{"compound": "Hf0.5Zr0.5O2 + 6.25 at.% Y (cation basis), orthorhombic Pbca, antipolar, with 1.56% of O sites empty to balance the dopant charge", "system": "coherent with the (001) plane of the polar phase at +1% biaxial strain, in its own most stable orientation, one SQS supercell (Hf15Zr15Y2O63)", "method": "r2SCAN+rVV10", "Bader charge of Y (average) [e]": 2.24, "Bader charge of Hf (average) [e]": 2.73, "Bader charge of Zr (average) [e]": 2.69, "Bader charge of O (average) [e]": -1.36}
{"compound": "yttrium and tantalum co-doped tetragonal-phase ZrO2 (P42/nmc), at 3.12% and 3.12% of cation sites, respectively", "system": "zero stress, one Zr30YTaO64 special quasirandom structure (SQS)", "method": "r2SCAN+rVV10", "Bader charge of Y (average) [e]": 2.26, "Bader charge of Zr (average) [e]": 2.70, "Bader charge of Ta (average) [e]": 3.00, "Bader charge of O (average) [e]": -1.35}
{"compound": "tetragonal (P42/nmc) HfO2 with Y on 12.5% of the cation sites and compensating vacancies on 3.12% of the O sites, with the dopants filling adjacent cation planes in turn, normal to the polar phase's a axis", "system": "Hf28Y4O62 supercell, zero stress", "method": "r2SCAN+rVV10", "remark": "the tetragonal cell is distorted, and is tetragonal only on average", "Bader charge of Y (average) [e]": 2.26, "Bader charge of Hf (average) [e]": 2.73, "Bader charge of O (average) [e]": -1.38}
{"compound": "vacancy-compensated Y-doped Pca2₁ ZrO2, Y on 12.5% of cation sites and vacancies on 3.12% of O sites", "system": "(111) film, εxx = εyy = 0%, single SQS cell (Zr28Y4O62)", "method": "r2SCAN+rVV10", "remark": "a more distorted form of the stress-free polar phase is lower", "Bader charge of Y (average) [e]": 2.26, "Bader charge of Zr (average) [e]": 2.68, "Bader charge of O (average) [e]": -1.36}
{"compound": "tetragonal Hf0.5Zr0.5O2 (P42/nmc) whose cation sites are 6.25% Y and 6.25% Sc and whose O sites are 3.12% vacant for charge compensation", "system": "zero stress, one Hf14Zr14Y2Sc2O62 special quasirandom structure (SQS)", "method": "r2SCAN+rVV10", "remark": "the tetragonal cell is distorted, and is tetragonal only on average", "Bader charge of Y (average) [e]": 2.26, "Bader charge of Hf (average) [e]": 2.73, "Bader charge of Zr (average) [e]": 2.69, "Bader charge of Sc (average) [e]": 2.13, "Bader charge of O (average) [e]": -1.37}
{"compound": "Hf0.5Zr0.5O2 in the tetragonal P42/nmc structure with Y replacing 12.5% of the cations, charge-balanced by vacancies on 3.12% of the O sites", "system": "coherent with the (111) plane of the polar phase at +2% biaxial strain, in its own most stable orientation, one SQS supercell (Hf14Zr14Y4O62)", "method": "r2SCAN+rVV10", "remark": "the tetragonal cell is distorted, and is tetragonal only on average", "Bader charge of Y (average) [e]": 2.26, "Bader charge of Hf (average) [e]": 2.72, "Bader charge of Zr (average) [e]": 2.69, "Bader charge of O (average) [e]": -1.37}
{"compound": "vacancy-compensated Y-doped Pca2₁ HfO2, Y on 18.8% of cation sites and vacancies on 4.69% of O sites", "system": "zero stress, one Hf26Y6O61 special quasirandom structure (SQS)", "method": "r2SCAN+rVV10", "remark": "the polar phase is strongly distorted", "Bader charge of Y (average) [e]": 2.25, "Bader charge of Hf (average) [e]": 2.72, "Bader charge of O (average) [e]": -1.38}
{"compound": "ZrO2 + 18.8 at.% Y (cation basis), orthorhombic Pbca, antipolar, with 4.69% of O sites empty to balance the dopant charge", "system": "zero stress, one Zr26Y6O61 special quasirandom structure (SQS)", "method": "r2SCAN+rVV10", "remark": "the antipolar phase is strongly distorted; a more distorted form of the stress-free antipolar phase is lower", "Bader charge of Y (average) [e]": 2.25, "Bader charge of Zr (average) [e]": 2.68, "Bader charge of O (average) [e]": -1.36}
{"compound": "polar orthorhombic (Pca21) Hf0.5Zr0.5O2 with Y on 6.25% of the cation sites, Ce on 3.12% of the cation sites and compensating vacancies on 1.56% of the O sites", "system": "stress-free, one quasi-random Zr15Hf14Y2CeO63 cell", "method": "r2SCAN+rVV10", "Bader charge of Y (average) [e]": 2.25, "Bader charge of Hf (average) [e]": 2.73, "Bader charge of Zr (average) [e]": 2.69, "Bader charge of Ce (average) [e]": 2.37, "Bader charge of O (average) [e]": -1.35}
{"compound": "yttrium-doped HfO2, monoclinic P21/c polymorph, 12.5% cation-site substitution, 3.12% of O sites vacant as compensation", "system": "zero stress, one Hf28Y4O62 special quasirandom structure (SQS)", "method": "r2SCAN+rVV10", "Bader charge of Y (average) [e]": 2.24, "Bader charge of Hf (average) [e]": 2.71, "Bader charge of O (average) [e]": -1.37}
{"compound": "ZrO2 in the tetragonal P42/nmc structure with Y replacing 6.25% of the cations, charge-balanced by vacancies on 1.56% of the O sites", "system": "zero stress, one Zr30Y2O63 special quasirandom structure (SQS)", "method": "r2SCAN+rVV10", "Bader charge of Y (average) [e]": 2.26, "Bader charge of Zr (average) [e]": 2.69, "Bader charge of O (average) [e]": -1.35}
{"compound": "monoclinic Hf0.5Zr0.5O2 of space group P21/c doped with Y (6.25% of cation sites) and Ti (3.12% of cation sites), compensated by vacancies on 1.56% of O sites", "system": "zero stress, one Zr15Hf14Y2TiO63 special quasirandom structure (SQS)", "method": "r2SCAN+rVV10", "Bader charge of Y (average) [e]": 2.24, "Bader charge of Hf (average) [e]": 2.72, "Bader charge of Zr (average) [e]": 2.68, "Bader charge of Ti (average) [e]": 2.31, "Bader charge of O (average) [e]": -1.35}
{"compound": "P21/c ZrO2 with 3.12% of the cations replaced by Y and 3.12% by Nb", "system": "zero stress, one Zr30YNbO64 special quasirandom structure (SQS)", "method": "r2SCAN+rVV10", "Bader charge of Y (average) [e]": 2.24, "Bader charge of Zr (average) [e]": 2.68, "Bader charge of Nb (average) [e]": 2.87, "Bader charge of O (average) [e]": -1.34}
{"compound": "vacancy-compensated Y-doped Pca2₁ ZrO2, Y on 6.25% of cation sites and vacancies on 1.56% of O sites", "system": "coherent with the (111) plane of the polar phase at +1% biaxial strain, in its own most stable orientation, one SQS supercell (Zr30Y2O63)", "method": "r2SCAN+rVV10", "Bader charge of Y (average) [e]": 2.24, "Bader charge of Zr (average) [e]": 2.69, "Bader charge of O (average) [e]": -1.35}
{"compound": "Y,Gd-codoped polar orthorhombic (Pca2_1) HfO2 with Y on 3.12% and Gd on 3.12% of the cation sites and compensating vacancies on 1.56% of the O sites", "system": "zero stress, one Hf30YGdO63 special quasirandom structure (SQS)", "method": "r2SCAN+rVV10", "Bader charge of Y (average) [e]": 2.25, "Bader charge of Hf (average) [e]": 2.73, "Bader charge of Gd (average) [e]": 2.18, "Bader charge of O (average) [e]": -1.37}
{"compound": "HfO2 in the tetragonal P42/nmc structure with Y replacing 6.25% of the cations, charge-balanced by vacancies on 1.56% of the O sites", "system": "coherent with the (111) plane of the polar phase at +2% biaxial strain, in its own most stable orientation, one SQS supercell (Hf30Y2O63)", "method": "r2SCAN+rVV10", "remark": "the tetragonal cell is distorted, and is tetragonal only on average", "Bader charge of Y (average) [e]": 2.26, "Bader charge of Hf (average) [e]": 2.73, "Bader charge of O (average) [e]": -1.37}
{"compound": "tetragonal (P42/nmc) Hf0.5Zr0.5O2 with Y on 6.25% of the cation sites and Ta on 6.25% of the cation sites", "system": "clamped to the polar phase's (001) plane at 0% biaxial strain, in its own lowest orientation, one quasi-random Hf14Zr14Y2Ta2O64 cell", "method": "r2SCAN+rVV10", "Bader charge of Y (average) [e]": 2.26, "Bader charge of Hf (average) [e]": 2.73, "Bader charge of Zr (average) [e]": 2.70, "Bader charge of Ta (average) [e]": 3.01, "Bader charge of O (average) [e]": -1.35}